Simulation summary

Ta₂NbPd (P4/mmm, #123)
functional: HSE06 hybrid DFT
computed VBM–CBM gap: 0.00 eV

half-Heusler TiPtGe (F4̄3m, #216), -1.6% biaxial strain parallel to (001)
functional: r2SCAN meta-GGA
computed VBM–CBM gap: 1.03 eV

LaPd₂SbAs (Cmcm, #63), at the lattice parameters of LaMn₂SbAs
functional: HISS
computed VBM–CBM gap: 0.00 eV

NiSi₂ (nickel disilicide) (I4/mcm, #140)
functional: HISS
computed VBM–CBM gap: 0.00 eV